Simulation summary

amorphous SiO2 with 4.1 OH per nm², reaction Mo(cht)(CO)3 → Mo(cht)(CO)2* + CO (Mo(cht)(CO)3 = tricarbonyl(cycloheptatriene)molybdenum) at a full inhibitor layer of trimethoxy(propyl)silane (bound by Si(nPr)(OMe)3 + H* → SiC5H13O2* + CH4O; 2.8 per nm²), less one molecule per cell,, 1.45 nm² cell by ωB97M-V//r2SCAN+rVV10 (remark: not checked against measurements; from a constrained structure, not a true saddle; one patch of a glass that a learned potential made; the slab has a lower form) -> transition-state energy (relative to the separated reactants) 0.24 eV, activation barrier (from the adsorbed state) 1.27 eV, shift of the transition-state energy by the inhibitor (inhibited less uninhibited surface, each at its best site) -0.11 eV